Computed values

Q: What does PBEsol give for AlScN2 (R3m, No. 160) (-1.6% uniaxial strain along [1-100])?
A: The mean strain normal to the load axis is 0.474 %.